DFT results

At the GGA-PBEsol level, Be3Y2As4 in P-6m2 shows a D_calc of 4.388 g cm⁻³, an average nearest-neighbor distance ⟨d_NN⟩ of 2.325 Å, a unit cell dimension a of 7.553 Å, a c-axis length of 3.865 Å and a mean Y–neighbor distance (6 nearest neighbors) of 2.913 Å.
According to rev-vdW-DF2, a neutral Sb vacancy (site 2 of 2) in Sb6Se2Te7 in C2/m (30-atom cell, from the pure elements) has an energy of formation of 1.66 eV.
At the GGA-PBEsol level, neutral Si on the Mg site in antifluorite magnesium silicide (24-site supercell, μ_Mg at the Mg-rich limit) shows an energy of formation of 1.76 eV.
At the LDA level, a P-for-Se substitution in Janus SnSSe (biaxial ε_∥ = +0.75% on (0001), 11.1% P) (remark: doubtful) shows a total spin magnetic moment of the cell of 0.250 μB and a largest single-site spin moment (m_max) of 0.096 μB.
At the GGA-PBEsol level, a (1 0 0) slab of W2Ga5 in P4/mbm, tetragonal (4.5 Å thick) shows an electron work function of 4.39 eV.
At the r²SCAN level, a (0 1 0) slab of PdAuSn8 in C222, orthorhombic (5.8 Å thick) shows an electron work function of 4.24 eV.
According to GGA-PBEsol, a sheet of ScFeCl6 in R3, rhombohedral (number of layers: 2) has a net spin moment of 0.62 μB/atom.
According to GGA-PBE, the (100) surface of WVO4 in Cmmm (6.6 Å film) has a surface energy of 0.70 J/m2.
According to GGA-PBEsol, a sheet of TlInI2 (remark: doubtful) has an ionization energy of 5.00 eV.
At the GGA-PBEsol level, a (10-10) slab of hexagonal palladium silicide (22.4 Å thick) shows a D(E) averaged from about 0.2 eV below to about 0.2 eV above E_F of 0.215 states/eV per atom.
At the HSE level, rock salt cesium chloride shows a calculated smallest valence-to-conduction band gap at the same k-point of 6.131 eV. In the lab, CsCl (Pm-3m) shows a band gap of 8.3 eV.
At the SCAN level, Ga2NP in P3m1, trigonal (ε_biaxial = -4.5%, strain plane (0001)) shows a D(E) averaged from about 0.4 eV below to about 0.4 eV above E_F of 0.077 states/eV per atom.
At the PET-OMAD-S (machine-learned potential) level, a sheet of Y4C4I3Br shows an enthalpy of mixing from the two-dimensional end members YCBr and YCI of the same structure type of 1.039 meV/atom.
According to GGA-PBEsol, the (001) surface of rock-salt ScN in Fm-3m (4.5 Å film) has an ionization energy of 3.37 eV.
According to LDA, a Pb-for-Sb substitution (7-fold site) in Mo3Sb7 (molybdenum antimonide) in Im-3m, cubic (site fraction 1/28) has a substitution energy of 0.89 eV.
According to PET-MAD-S 1.6 (machine-learned potential), CsRbNa2Be2F8 in P3, trigonal has a compression modulus of 30 GPa.
At the MACE-MPA-0 (machine-learned potential) level, Sc2In2AlN5 in C2/m, monoclinic shows a compression modulus of 184 GPa.
According to GGA-PBE, Ta2TiC3 in C2/m, monoclinic (-0.75% biaxial strain in the (11-20) plane ({110} of the parent cubic lattice)) has a unit cell dimension a of 5.399 Å, a cell length b of 3.154 Å and a c-axis length of 7.603 Å.
At the HSE level, a sheet of Cr2I2ClBr3 shows a net spin moment of 0.75 μB/atom.
According to PBE0@PBE, a sheet of InGa5Te6 in Cm, monoclinic (number of layers: 2) has an ionization energy of 5.58 eV.
According to r²SCAN, the neutral O vacancy (4-fold site) in CuGaGe2O6 in R3, rhombohedral (40-atom simulation cell) has a D(E) averaged from about 0.4 eV below to about 0.4 eV above E_F of 0.142 states/eV per atom.
At the r²SCAN+D3(BJ)-ATM level, La substituting for Th in ThAu2Al2 in P4/nmm (25% La) (remark: doubtful) shows a D(E) averaged from about 0.4 eV below to about 0.4 eV above E_F of 0.391 states/eV per atom.
At the GGA-PBEsol level, W3MoO12 in Cm (remark: doubtful) shows a one-third of the trace of the high-frequency dielectric tensor of 6.200 and a static refractive index n(0) averaged over directions of 2.490.
At the vdW-DF level, a Na-for-Sr substitution in BaSrGa3Al in P3m1, trigonal (site fraction 1/4) (remark: doubtful: it includes the strain energy of another functional's geometry) shows a substitution energy of 1.43 eV.
At the GGA-PBEsol level, a sheet of SnPtSe4 (in-plane strain ε_xx = ε_yy = -2%) shows an ionization energy of 5.28 eV.
According to LDA, a sheet of WMoS4 in Pmmn, orthorhombic (1-layer) has a cleaving energy of 0.29 J/m2.
According to PBE+D3(BJ), a neutral S vacancy (site 1 of 4) in HfSSe in P3m1 (36-atom cell, from the pure elements) has an energy of formation of 4.11 eV.
According to optB88-vdW, a Se-for-N substitution in rock salt indium nitride (site fraction 1/16) has a calculated electronic gap between occupied and empty levels of 0.000 eV.
At the r²SCAN level, a Pb-for-Cr substitution in NaLiCr2F8 in Immm, orthorhombic (site fraction 1/6) (remark: doubtful: it includes the strain energy of another functional's geometry) shows a substitution energy of 4.08 eV.
According to GGA-PBEsol, a (010) film of TaW (~9 Å thick ({110} of the parent cubic lattice), outermost Ta replaced by Ti) has a calculated VBM–CBM gap of 0.00 eV.
At the GGA-PBE level, the neutral Al vacancy in B3 aluminum arsenide (32-site supercell, μ_As at the As-rich limit) shows an energy of formation of 3.10 eV.
According to r²SCAN, a (0 0 1) slab of AlN (aluminum nitride) in Fm-3m, cubic (6.1 Å thick) has an average nearest-neighbor distance ⟨d_NN⟩ of 2.004 Å, a geometric slab thickness excluding atomic radii of 4.118 Å and a shortest interatomic contact of 1.989 Å.